Simulation summary

Calculations on PtCu5Sn6 (C2/m) (+3% biaxial strain in the (001) plane, other dimensions held) with MACE-MPA-0 (machine-learned potential) yield a strain energy of 16.46 meV per atom and an average in-plane stress (σ_xx + σ_yy)/2 (tensile > 0) of 4.075 GPa. Calculations on Si2GeO6 (C222, no. 21) (at 20 GPa) with r2SCAN yield a harmonic average of the effective mass of holes over crystal directions of 1.441 m0. Calculations on Mg2PI (P3m1, no. 156) with LDA yield a lowest ω_opt(Γ) (< 0 if imaginary) of 51.25 cm⁻¹. With HSE06@PBE, we obtain for GeSiN2O (P21, no. 4) (under biaxial strain of -0.75% in the (100) plane) a calculated bandgap of 5.2 eV. Calculations on In2AlN3 (C2/m, no. 12) with rev-vdW-DF2 yield a volume of 17 Å3/atom. Calculations on a 2D slab of WS2 (in-plane ε_xx = ε_yy = -0.75%) with r2SCAN yield an electron affinity (EA) of 3.9 eV. With PET-OMat-S (machine-learned potential), we obtain for IrTaO4 (P21/c, no. 14) an incompressibility of 236 GPa. Calculations on MoW (Cmme, no. 67) ((001) in-plane biaxial strain of +1.6%, no out-of-plane cell relaxation) with PBEsol (remark: without LO-TO splitting) yield a highest phonon wavenumber at q = 0 (without LO–TO splitting) of 244 cm⁻¹.